DFT results

a free-standing (101) film of 8 cation layers cut from polar orthorhombic (Pca21) ZrO2, polar axis c, with 1 HCl taken up on each face per 37 Å² cell, faces named by its polarization as cut
functional: one-shot HSE06 on r2SCAN+rVV10 orbitals and geometries
remark: not checked against measurements; the film left that phase as it relaxed, and what it became depends on the search; the bare film is only metastable
ΔE_ads per HCl vs. the bare slab (exothermic if negative): -2.851 eV